Computed values

Crystal & Symmetry & System & Method & Remark & Result \\
\hline
amorphous In-Ga-O with In:Ga = 1:5 & - & Ga atom (bonded to 4 O; to 5 O without the defect; 2.20 Å from the defect) at an O vacancy holding one H (charge +1; as H on metal; the missing O was bonded to 4 Ga; nearest metals Ga at 1.9 Å, Ga at 2.2 Å, Ga at 2.3 Å, Ga at 2.5 Å and Ga at 3.3 Å) & HSE06 on r2SCAN geometries & such values missed their lab check; a learned potential made the glass & quadrupole coupling C_Q of ⁷¹Ga 16.7 MHz \\
amorphous InGaZnO4 with 6.9 OH per nm² & - & band of the Hf-Cl stretch of Cl bonded to Hf (the lower in wavenumber of 2 such; one mode per cell) at the reacting site before the step O-H* + O-HfCl3* → (O)2HfCl2* + HCl (earlier: HfCl4 binds at O-H and loses Cl as HCl), 1.2 nm² cell & DFT (PBEsol) & not checked against measurements; one small patch, and a learned potential made the glass; less sure, as it couples to atoms that were held; rough, from few k-points & infrared intensity (per cell, summed over both in-plane directions) 150 km/mol \\
the gas-phase protolysis SiI(OCH3)3 + HI → SiI2(OCH3)2 + CH3OH & - & - & ωB97X-D3(BJ) & - & activation entropy at 298 K and 1 bar (from separated reactants, singlet path) -164.2 J/(mol K); zero-point contribution to the activation enthalpy (from separated reactants, singlet path) 17.2 kJ/mol \\
gaseous SiH & - & name: silylidyne radical & binary-encounter-Bethe (BEB) theory on G0W0 levels//ωB97X-D3(BJ) & not checked against measurements & electron-impact ionization rate coefficient (Maxwellian electrons, kT = 2 eV) 5.1e-16 m³/s; electron-impact ionization rate coefficient (Maxwellian electrons, kT = 3 eV) 2.9e-15 m³/s; electron-impact ionization rate coefficient (Maxwellian electrons, kT = 5 eV) 1.3e-14 m³/s; electron-impact ionization rate coefficient (Maxwellian electrons, kT = 10 eV) 5e-14 m³/s \\
rutile TiO2 & - & vanadium substitutional on Ti, net spin 1 μB at charge 0 and 2 μB at charge -1 & HISS & depends on the cell's size; this method missed its lab check & transition level above valence band (0/-1) 2.29 eV; transition level below conduction band (0/-1) 1.86 eV \\
thermal ALD of W on W(110) from WH2Cp2, then O2, then NH3 & - & doses: 10 Pa for 2 s then 100 Pa for 10 s then 100 Pa for 10 s, with 5 s purges & a mean-field microkinetic model on RPBE//rev-vdW-DF2 (worse than guessing on published processes) & this model missed its lab check; the precursor already loosens a ligand as it lands; the model has no sink for the precursor's carbon, so any that stays limits growth; no sign that the precursor is stable; saturation is unsure, as dense layers rebuild the surface & highest temperature of the ALD window (scanned from 50 to 400 °C) 400 °C \\
zinc-blende GaAs & F-43m & Se on As's site next to a vacancy of As, net spin 1 μB at charge +1 and 0 μB at charge 0 & DD-r2SCAN & one charge is never the lowest (negative U); other motions may carry the capture; one vibration describes it poorly; from an extrapolated curve; such barriers missed their lab check, and real ones can be far lower & Marcus capture barrier (electron capture at charge +1) 0.17 eV \\
wurtzite AlN & P63mc & Li on Al's site next to interstitial H, charge 0, spin 1/2, about Cs symmetry, nucleus: Al with 4 N at 1.87 to 1.93 Å and 1 Li at 2.62 Å, 1.93 Å from the atom with the most spin & r2SCAN on HSE06 geometries & the isotropic part lacks core polarization & isotropic ²⁷Al hyperfine coupling a -22.8 MHz; axial ²⁷Al hyperfine coupling b (A∥ = a + 2b) 1.23 MHz \\
polar o-HfO2 co-doped on the cation sublattice with Al (3.12%) and P (3.12%) & - & stress-free, one quasi-random Hf30AlPO64 cell & DFT (PBEsol) & not checked against measurements; a more distorted form of the stress-free polar phase is lower & lattice constant a 5.240 Å; lattice constant b 5.010 Å; lattice constant c 5.040 Å \\
BN & F-43m & Mg on B's site, charge 0, spin 1/2, about C3v symmetry, nucleus: B with 4 N at 1.53 to 1.57 Å, 1.53 Å from the atom with the most spin, mean of 3 alike & r2SCAN on HSE06 geometries & in a test radical the isotropic part was over 25% off the all-electron value & isotropic ¹¹B hyperfine coupling a -15.3 MHz; axial ¹¹B hyperfine coupling b (A∥ = a + 2b) 1.05 MHz \\
amorphous In-Zn-O with In:Zn = 2:1 & - & In atom (neighbours O at 2.06, 2.07, 2.14, 2.19 and 2.23 Å; nearest metal Zn at 3.04 Å; 2.48 Å from the defect) at an O vacancy (charge +2; the missing O was bonded to 3 In; nearest metals In at 2.0 Å, In at 2.5 Å, In at 3.4 Å, In at 3.5 Å and In at 3.7 Å) & r2SCAN ΔSCF & not checked against measurements; a learned potential made the glass; without the cell's charged background, about 0.2 eV higher per unit of positive charge & core-level In 3d binding-energy shift (relative to its element's mean in the defect-free film) 0.11 eV \\
TaSi2 (tantalum silicide) & P6222 & interstitial P, most stable site, P next to 4 Si and 4 Ta & r2SCAN meta-GGA & - & shortest P-Si distance 2.22 Å; shortest P-Ta distance 2.65 Å; distance of P from the nearest ideal Si site 1.71 Å \\
Ru(0001), with a full layer of H in fcc hollows & - & recoil ejection of RuH from the surface, kick along the outward normal to the group RuH as a whole with ligands that it shared with its neighbours, which has 9 Ru-Ru, 2 Ru-H and 2 H-Ru bonds to the surface and whose Ru lies 1.04 Å below the highest atom, 1.01 nm² cell at 0 K & r2SCAN molecular dynamics & this method missed its lab check on differences between elements' cohesive energies; it probably has to squeeze past another atom & threshold recoil energy (at which the Ru leaves as Ru) 8.41 eV \\
Re & P63/mmc & solute Pd atoms & PBEsol on r2SCAN geometries & the same calculation in r2SCAN missed its lab check on differences between solutes & equilibrium activation energy of diffusion by vacancies, from its most stable site 5.35 eV \\
sinoite (Si2N2O) & - & defect pair of an Al substitutional on Si and N on the O site, charge 0, spin 1, about C1 symmetry, nucleus: Si with 4 N at 1.69 to 1.75 Å, 1.75 Å from the atom with the most spin & HSE06 hybrid DFT & the isotropic part lacks core polarization & isotropic ²⁹Si hyperfine coupling a 24.9 MHz; axial ²⁹Si hyperfine coupling b (A∥ = a + 2b) -0.51 MHz \\
gas-phase adduct of TiI4 with PH3 preceding protonolysis to Ti(PH2)I3 and HI & - & singlet & r2SCAN-D4//ωB97X-D3(BJ) & not checked against measurements & enthalpy at 298 K relative to the separated reactants -23.5 kJ/mol \\